Calculated properties

[DFT-r2SCAN] intermetallic W4Pt5Cu (space group P4/mmm): lattice constant a = 2.737 Å, c-axis lattice parameter = 19.93 Å, crystal density = 19.74 g/cm^3, average distance from each atom to its closest neighbor = 2.719 Å, closest atom–atom distance = 2.684 Å
[DFT-HSE06] intermetallic Rh2Ni (space group P-3m1), (10-10)-oriented surface, 9.1 Å film: computed VBM–CBM gap = 0.0 eV
[WC] Ti6O (titanium oxide) (space group C2/m), Cl-for-O substitution (Cl_O), 1 in 4: DOS within ~0.4 eV of EF = 0.953 states/eV per atom
[DFT-PBEsol] KHS (space group R3m), (11-20) surface, 9.8 Å film (remark: doubtful: this method may have relaxed the cell to another structure than the given one): electron affinity χ = 1.6 eV